Simulation summary

rock-salt yttrium nitride, Ce-on-Y substitution (CeY), 1/16 substitution
functional: TM
remark: doubtful
total magnetic moment per cell: 0.279 Bohr magnetons
largest local magnetic moment (spin contribution): 0.073 Bohr magnetons

In3AlSb4 [Amm2], neutral Sb vacancy (next to 2 Al and 2 In), 32-atom cell
functional: DFT-LDA
remark: doubtful
total magnetic moment per cell: 0.319 Bohr magnetons
largest local magnetic moment (spin contribution): 0.015 Bohr magnetons

CuBC4N4 [P-43m], Zr substituting for Cu, 1 in 4
functional: DFT (PBEsol)
total magnetic moment per cell: 1 Bohr magnetons
largest local magnetic moment (spin contribution): 0.249 Bohr magnetons

cubic hafnium(IV) nitride [I-43d], Li-on-Hf substitution (LiHf), 1/12 substitution
functional: r²SCAN+rVV10
remark: doubtful
total magnetic moment per cell: 0.360 Bohr magnetons
largest local magnetic moment (spin contribution): 0.058 Bohr magnetons